Within r2SCAN molecular dynamics, the recoil ejection of Cl from the surface of H-covered Si(111) (one H on each first-layer Si) after incorporating 2.6 HCl units per nm² of surface (T = 0 K, cell area A = 1.15 nm², outward recoil ⊥ surface, outermost Cl bound to 1 surface Si) (remark: not checked against measurements) is found to have an outward kinetic energy left to the Cl3Si once it has escaped (estimated after a recoil of 3.997 eV) of 0.02 eV.